Simulation summary

When K<sub>2</sub>RhO<sub>2</sub>F (space group No. 164) is calculated with r2SCAN (remark: without LO-TO splitting), the highest Γ-point phonon frequency is 516 1/cm.

When TaHf<sub>2</sub>W<sub>3</sub> (space group No. 123) is calculated with PET-OMat-S (machine-learned potential) (remark: without LO-TO splitting), the highest Γ-point phonon frequency is 170 1/cm.

We ran r2SCAN on HfSiSe<sub>4</sub> (space group No. 141) (remark: without LO-TO splitting) and found that its highest Γ-point phonon frequency is 470 1/cm.

When Zr2Ti3VO2 (space group Imm2) is calculated with PBEsol (remark: without LO-TO splitting), the highest Γ-point phonon frequency is 540 1/cm.

When ordered AlSb<sub>0.75</sub>As<sub>0.25</sub> (space group No. 166) is calculated with SOGGA (remark: without LO-TO splitting), the highest Γ-point phonon frequency is 284 1/cm.

When FeAlGe (space group P4/nmm) (+6.75% shear strain between [110] and [001]) is calculated with PBEsol (remark: without LO-TO splitting), the highest Γ-point phonon frequency is 356 1/cm.

When manganese(II) metasilicate (space group No. 148) (under biaxial strain of +1.6% in the (0001) plane) is calculated with HISS (remark: without LO-TO splitting), the highest Γ-point phonon frequency is 817 1/cm.

When K<sub>2</sub>TeCl<sub>4</sub>I<sub>2</sub> (space group No. 139) (at a pressure of 4.5 GPa) is calculated with r2SCAN+D3(BJ)-ATM (remark: without LO-TO splitting), the highest Γ-point phonon frequency is 315 1/cm.

We ran PBEsol on Cu<sub>2</sub>B<sub>2</sub>S<sub>3</sub>Se (space group No. 5) (remark: without LO-TO splitting) and found that its highest Γ-point phonon frequency is 649 1/cm.

We ran r2SCAN on C49 TiSi2 (space group Cmcm) (remark: without LO-TO splitting) and found that its highest Γ-point phonon frequency is 475 1/cm.

When RuSbAs (space group Pmn21) is calculated with PET-OMat-S (machine-learned potential) (remark: without LO-TO splitting), the highest Γ-point phonon frequency is 261 1/cm.

When HfCoNiSi<sub>3</sub> (space group No. 160) (at a pressure of 4 GPa) is calculated with PBEsol (remark: without LO-TO splitting), the highest Γ-point phonon frequency is 361 1/cm.